First-principles data

La2HfZrGe2 [C2/m] by HSE12s => density of states within about 0.4 eV of the Fermi level 1.060 states/eV per atom, energy of mixing from LaZrGe and LaHfGe in the I4/mmm structure -0.913 meV/atom
SrMg$_{2}$InSn [No. 107], +5.4% shear strain between [110] and [001] by DFT (r2SCAN) (remark: without LO-TO splitting) => highest zone-center phonon 237 cm⁻¹
CsKPdC$_{2}$ [No. 156] by MACE-MPA-0 (machine-learned potential) (remark: without LO-TO splitting) => highest zone-center phonon 1861 cm⁻¹
Mg3HgS4 [Cmmm] by PBE0 => calculated band gap 1.80 eV